HgCdSi₂As₄ (I4̄) was studied in HSEsol, where its volume per atom equals 23.3 Å³/atom.
Within r2SCAN+U, Cr₈O₂₁ (P1̄) is found to have a volume per atom of 14.0 Å³/atom.
Within r²SCAN, Ge₂W₃O₁₃ (P1) is found to have a volume per atom of 14.9 Å³/atom.
Sc₂TiB₄N (R3m) was studied in r²SCAN, where its volume per atom equals 9.8 Å³/atom.